According to rev-vdW-DF2, (CH3)3CN adsorbed on Mo(110) (in-plane cell area 1.12 nm²) has a work function of the adsorbate-covered surface at 0.9 per nm² of 4.29 eV, a Bader net charge per adsorbed species (mean) at 0.9/nm² of -0.92 e, a work function of the adsorbate-covered surface at 1.8 per nm² of 3.87 eV, a Bader net charge per adsorbed species (mean) at 1.8/nm² of -0.95 e, a work function of the adsorbate-covered surface at 2.7 per nm² of 3.67 eV and a Bader net charge per adsorbed species (mean) at 2.7/nm² of -0.95 e.
According to ωB97M-V//ωB97X-D3(BJ), gaseous TiCl2(NEt2)⁺ (rearranged, cation of: dichloro(diethylamido)titanium) has a spin multiplicity of the ground state of 1.
According to r2SCAN, an O atom (bonded to 1 Ga and 2 Zn; 2.77 Å from the defect) at interstitial H (charge -1; as H on metal; nearest metals Zn at 1.7 Å, Zn at 1.7 Å, Zn at 2.8 Å, Ga at 2.8 Å and Zn at 3.1 Å) in amorphous Ga-Zn oxide (Ga:Zn = 1:2) (remark: such values missed their lab check; a learned potential made the glass; usually not the lowest form at this charge) has a ¹⁷O quadrupole coupling constant (C_Q) of 4.81 MHz and a η (EFG) of 0.68.
At the r2SCAN+rVV10 level, B1-phase AlN with Ge occupying 18.8% of the cation sites and 6.25% of the cation sites vacant for charge compensation (cell and ions relaxed to zero stress, single Al36Ge9N48 SQS cell) (remark: not checked against measurements) shows an a-axis length of 4.061 angstrom.
At the PBE0-D3(BJ)/SMD//B3LYP-D4 level, the aqueous cleavage of the Si-C bond of Si(OH)3-CH2SiH3 (a cluster model of SiC or SiCO) by water (1 further explicit water, in pure water, direct path with no adduct) (remark: this method missed its lab check; the change with temperature is unreliable) shows a common logarithm of the transition-state theory (TST) rate per bond per second in pure water at 80 °C of -16.1 and a common logarithm of the transition-state theory (TST) rate per bond per second in pure water at 160 °C of -12.1.
At the r2SCAN+rVV10 level, MgCp2 adsorbed on hydroxylated bixbyite Y2O3(111), with 3.1 bridging OH per nm² (non-dissociative adsorption, θ = 0.52 nm⁻²) (remark: partly dissociated, with a bond stretched by over 18%) shows an E_def(surface) of 0.68 eV, a deformation energy of the adsorbate of 1.93 eV, an interaction energy between the distorted adsorbate and distorted surface of -4.45 eV and a nonlocal correlation contribution to the adsorption energy (dispersion) of -0.61 eV.
According to ωB97M-V//ωB97X-D3(BJ), gaseous CoF2(OH) (name: difluoro(hydroxo)cobalt) has a Co 3d contribution to the orbital from which the electron is removed in vertical ionisation of 86 %, a Co 4s contribution to the orbital from which the electron is removed in vertical ionisation of 8 %, a F 2p contribution to the orbital from which the electron is removed in vertical ionisation of 5 % and a r.m.s. radius of the orbital that loses an electron on vertical ionisation of 0.8 angstrom.
According to HSE06 on r2SCAN geometries, an O atom (bonded to 3 Ga; 3.02 Å from the defect) at interstitial H (charge -1; as H on metal; nearest metals Ga at 1.7 Å, In at 2.0 Å, Ga at 3.1 Å, Ga at 3.2 Å and Ga at 3.2 Å) in amorphous In-Ga mixed oxide with a molar In-to-Ga ratio of 1:5 (remark: such values missed their lab check; a learned potential made the glass; usually not the lowest form at this charge; includes a lasting rearrangement of the glass) has a ¹⁷O quadrupole coupling constant (C_Q) of 5.36 MHz.
At the harmonic transition-state theory on optB88-vdW//rev-vdW-DF2 level, the reaction Si2* → 2 Si* on Ni/Si-terminated NiSi(111) (remark: the same calculation in rev-vdW-DF2 missed its lab check on barriers; the barrier may be far too high, as the path may not begin at the reactant's lowest pose) shows a log10(k_rev/s⁻¹) at 300 °C, per site at unit coverages of 3.1.
According to r2SCAN+rVV10, an N atom (bonded to 3 C) of gaseous 1-dimethylamino-2-methyl-2-propanol (Hdmamp) (one molecule in free space) has a length of the shortest nitrogen–carbon bond of 1.45 angstrom and a maximum bond distance r_max(N–C) of 1.47 angstrom.
At the rev-vdW-DF2//r2SCAN+rVV10 level, the etch step (*Si)(*SiH)SiH2 + H(g) → (*Si)SiH3 + *SiH• (H• breaking the Si-Si chain bond; once the site has reacted with 1 H2) on H-terminated Si(110) (one H per surface Si atom) (simulation cell of 1.25 nm²) (remark: r2SCAN+rVV10 missed its lab check on barriers; no saddle was found; other bonds change too; semilocal DFT tends to lower or remove radicals' barriers) shows an activation energy E_a referenced to the path's starting point of 1.10 eV.
According to r2SCAN+rVV10//rev-vdW-DF2, the elementary step SiF3CH3* + * → SiF2CH3* + F* on CoSi2(111) with Si termination (remark: not checked against measurements) has a reaction energy with each species adsorbed separately of -0.28 eV.
According to r2SCAN+rVV10, the reaction Si-N + H2 → Si-H + H-N of one molecule with one Si-N bond in silicon-rich amorphous SiN:H containing 13 at.% hydrogen (modeled as Si52N56H16) (for one representative 1.71 Å Si–N bond, attacked Si coordinated by 4 N, leaving N by 3 Si, at 105° and 117° to the breaking bond) (remark: not checked against measurements; the glass is a bond-switching model) has a reactant complex energy with respect to the isolated molecule and the empty glass of -0.07 eV.
At the r2SCAN level, an O atom (bonded to 3 In; 3.94 Å from the defect) at an O vacancy (charge +2; the missing O was bonded to 2 In and 2 Zn; nearest metals In at 2.0 Å, Zn at 2.3 Å, Zn at 2.3 Å, In at 3.0 Å and Zn at 3.4 Å) in amorphous indium gallium zinc oxide with an atomic ratio of In:Ga:Zn = 3:1:1 (remark: not checked against measurements; a learned potential made the glass; includes a lasting rearrangement of the glass; without the cell's charged background, about 0.2 eV higher per unit of positive charge; with the core hole its sign may differ) shows an initial-state O 1s core-level binding energy shift relative to the O average in the defect-free film of 0.00 eV and an initial-state O 1s core-level shift (CLS) from the same atom's binding energy in the pristine structure of 0.12 eV.
According to scalar-relativistic ωB97M-V, a two-atom system of uncharged F and Na in free space (vs. E_cm, classical scattering on the repulsive part of V(r), lowest state found) (remark: not checked against measurements) has a diffusion cross-section Q⁽¹⁾ at E = 100 eV of 1.89 Å², a diffusion cross-section Q⁽¹⁾ at E = 300 eV of 0.931 Å², a diffusion cross-section Q⁽¹⁾ at E = 1000 eV of 0.407 Å² and a diffusion cross-section Q⁽¹⁾ at E = 3000 eV of 0.156 Å².
At the r2SCAN+rVV10 level, HfO2 (polar orthorhombic Pca2₁) doped with Nd on 6.25% of the cation sublattice and charge-balanced by vacancies on 1.56% of O sites (film orientation (111), biaxial strain 0%, alloy model: one Hf30Nd2O63 SQS, domain state: single, tensor axes: 1 = long axis, 3 = P direction from the fluorite reference) (remark: not checked against measurements) shows an elastic tensor component C11 of 376 GPa, an elastic tensor component C22 of 385 GPa, an elastic tensor component C33 of 381 GPa, an elastic tensor component C23 of 127 GPa, an elastic tensor component C13 of 114 GPa and an elastic tensor component C12 of 146 GPa.
According to rev-vdW-DF2, the reaction CH3CH(CH3)NCCHN* → CH3C(CH3)NCCHN* + H* on Al/Co-terminated CoAl(110) (remark: not checked against measurements) has a reaction energy with each species adsorbed separately of -0.55 eV.
According to transition-state theory with Eckart tunneling on ωB97M-V//ωB97X-D3(BJ), the gas-phase reaction of RhCl(CO) with H2O giving the oxidative-addition product RhH(OH)Cl(CO) (remark: this method missed its lab check on rates; needs a change of spin, so may be far slower; may be far slower at low pressure) has a high-pressure-limit log₁₀(reaction efficiency per collision) on the singlet PES at 100 °C of -12.4, a high-pressure-limit log₁₀(reaction efficiency per collision) on the singlet PES at 200 °C of -10.6, a high-pressure-limit log₁₀(reaction efficiency per collision) on the singlet PES at 300 °C of -9.3 and a high-pressure-limit log₁₀(reaction efficiency per collision) on the singlet PES at 400 °C of -8.4.
At the optB88-vdW on rev-vdW-DF2 geometries level, an ordered monolayer of the carboxylic acid C3H6O2 (R-COOH → RCOO* + ½ H2, R = ethyl) on bare Ru(0001) (3.97 molecules per nm², 1 per cell) (remark: not checked against measurements) shows an energy of reaction per attached molecule starting from the unfunctionalised substrate and the gas (negative if downhill) of -1.58 eV.
At the r2SCAN level, a Ga atom (with a share of the trapped electrons; neighbours O at 1.83, 1.87 and 1.89 Å; nearest metal In at 2.62 Å; 4.23 Å from the defect) at interstitial H (charge -1; as a hydroxyl; nearest metals In at 2.8 Å, In at 2.8 Å, In at 2.9 Å, In at 3.0 Å and In at 3.1 Å) in amorphous In-Ga-Zn oxide (In:Ga:Zn = 2:1:1) (remark: not checked against measurements; a learned potential made the glass; it may ionize in a larger cell; metals trap two of the electrons, and in HSE06 such forms are almost never as stable as charge +1; includes a lasting rearrangement of the glass; without the cell's charged background, about 0.2 eV higher per unit of positive charge; with the core hole its sign may differ) shows an initial-state Ga 1s core-level binding energy shift relative to the Ga average in the defect-free film of -0.17 eV and an initial-state Ga 1s core-level shift (CLS) from the same atom's binding energy in the pristine structure of 0.13 eV.
According to ωB97X-D3(BJ), gaseous Ti(tBu)Cl3⁻ (doublet, anion of: (tert-butyl)trichlorotitanium) has a r(Ti-C) (center to ligand) of 2.104 angstrom, a center-to-ligand d_min(Ti–Cl) of 2.304 angstrom, a maximum centre-to-ligand Ti–Cl distance of 2.317 angstrom, a smallest C–Ti–Cl bond angle of 100 degrees, a widest C–Ti–Cl angle of 109 degrees and a smallest ∠(Cl–Ti–Cl) of 110 degrees.
According to r2SCAN with a full core hole, an O atom (neighbours Ga at 1.83 Å (which has 4 O), Ga at 1.86 Å (3 O), Zn at 1.97 Å (4 O); 3.02 Å from the defect) at an O vacancy (charge 0; the missing O was bonded to 1 In, 1 Ga and 1 Zn; nearest metals Zn at 1.3 Å, Ga at 2.0 Å, In at 2.4 Å, Ga at 3.2 Å and Ga at 3.5 Å) in a-InGaZnO4 (cooling rate 270 K/ps) (remark: such values missed their lab check; a learned potential made the glass) has an E_onset(with defect) − E_onset(without defect) for the same atom's O K-edge absorption of -0.26 eV and a change in oxygen K-edge X-ray absorption centroid energy from that of the same atom without the defect of 0.12 eV.
At the PBEsol (partly with r2SCAN force constants) + T-matrix and Boltzmann transport level, Ti on Zn's site in wurtzite ZnO [P63mc] (charge +2, no free-carrier scattering, 1e20 defects/cm³) (remark: the same calculation in r2SCAN missed its lab check on dopants that give free carriers; the defect's scattering is probably a little low) shows a 300 K lattice thermal conductivity k_⊥c of 35.2 W/m·K and a lattice thermal conductivity along the c axis at 300 K of 37.1 W/m·K.
At the HSE06+rVV10 on r2SCAN+rVV10 geometries level, lone W atom on a substrate-free pristine GaSe single layer (remark: the same calculation in r2SCAN+rVV10 missed its lab check) shows a −ΔE_ads at the most stable site, relative to the free atom of 4.35 eV.